ScAlN2 in P3m1 was studied in r2SCAN+rVV10, where its total magnetic moment per atom equals 0.00 μB per atom.
CaMn2Bi2 in P-3m1 was studied in r²SCAN, where its total magnetic moment per atom equals 0.00 μB per atom.